Computed values

We ran r2SCAN on the (11-20) surface of Ti2GaC MAX phase (P63/mmc) (6.1 Å film) and found that its density of states within about 0.2 eV of the Fermi energy is 0.685 states/eV per atom.

We ran PBEsol on a Pt-on-Au substitution (site 1 of 2) in Ba8RhAu4 (R-3m, rhombohedral) (1 in 8) and found that its substitution energy is 0.14 eV.

When Mg substituting for Ti in Ti3Sn (Pm-3m) (1 in 24) is calculated with HSE06, the substitution energy is 0.39 eV.

When Ru substituting for Rh in InRhF6 (R-3) (1 in 4) is calculated with B1WC, the computed largest E_g near the Fermi energy is 2.302 eV, the computed gap between the highest occupied and lowest unoccupied levels is 2.302 eV, the net spin magnetisation per cell is 1 μB and the maximum atom-resolved spin moment is 0.878 μB.

We ran LDA on the (1 0 1) W2Cr surface (I4/mmm, tetragonal) (11.6 Å film) and found that its density of states within about 0.2 eV of the Fermi energy is 0.799 states/eV per atom.

We ran SevenNet-0 (machine-learned potential) on La3Al4Sn2 (C2/m, monoclinic) and found that its bulk modulus B is 58 GPa.

We ran r2SCAN+D3(BJ) on a Pb-on-Ga substitution in GaSBr (Pmn2_1, orthorhombic) (1 in 8) and found that its net spin magnetisation per cell is 1 μB and its maximum atom-resolved spin moment is 0.312 μB.

We ran r2SCAN on a neutral Pd antisite on the Br site in Rb2PdBr4Cl2 (I4/mmm, tetragonal) (36-atom cell) and found that its avg. 1NN radial relaxation around the defect (+ outward, − inward) is -0.079 Å and its largest host-atom relaxation distance is 0.326 Å.

We ran PBEsol on VWGe4 (P4/mmm, tetragonal) and found that its lowest optical phonon frequency at Γ (imaginary shown as negative) is 122.0 cm⁻¹.

When Nb5Au2 (I4/mmm, tetragonal) is calculated with r2SCAN+SOC, the density of states within about 0.4 eV of the Fermi energy is 0.879 states/eV per atom.

When the (0 1 0) Ca2NiCuSn4 surface (Amm2, orthorhombic) (10.9 Å film) is calculated with r2SCAN+rVV10, the density of states within about 0.2 eV of the Fermi energy is 0.421 states/eV per atom.

When Pd2AuCu2 (C2/m, monoclinic) is calculated with r2SCAN, the density of states within about 0.2 eV of the Fermi energy is 0.313 states/eV per atom.